{"formula": "trigonal WSSe", "sg": "P-3m1, No. 164", "case": "free-standing 2D crystal, number of layers: 1", "xc": "HSE06@PBE", "remark": "doubtful", "ionization potential [eV]": 5.94}
{"formula": "tetragonal BaO2", "sg": "I4/mmm", "case": "(001) surface, 13.7 Å film", "xc": "DFT-LDA", "calculated band gap [eV]": 2.15}
{"formula": "SrHg", "sg": "Pm-3m", "xc": "DFT (PBEsol)", "remark": "doubtful: it includes the strain energy of another functional's geometry", "formation energy [eV per atom]": -0.57}
{"formula": "monoclinic Nb2Mo2SeS5", "sg": "Pm, No. 6", "xc": "DFT (PBE)", "density of states within about 0.4 eV of the Fermi level [states/eV per atom]": 0.417, "energy of mixing from NbMoSe3 and NbMoS3 in the P21/m structure [meV/atom]": 4.789}
{"formula": "SiSn", "sg": "F-43m", "case": "(110) surface, 4.3 Å film, hydrogen-capped", "xc": "RPBE", "electron affinity [eV]": 2.80}
{"formula": "zinc-blende GaBi", "sg": "F-43m", "case": "(110) surface, 8.9 Å film", "xc": "DFT (PBEsol)", "ionization potential [eV]": 4.09}
{"formula": "Mo", "case": "(111)-oriented surface, film thickness 9.9 Å", "xc": "revPBE", "remark": "doubtful: it includes the strain energy of another functional's geometry", "surface energy [J/m²]": 2.85, "lab value": "Mo (Im-3m): mean surface energy = 2.6 J/m²"}
{"formula": "AgAlO2", "sg": "P63/mmc", "case": "Si substituting for Al, 1 in 8", "xc": "MACE-MPA-0 (machine-learned potential)", "substitution energy [eV]": 1.12}